1. AuCu3Sn4 [C2/m, monoclinic]: DFT-PBEsol volume 19.3 Å³ per atom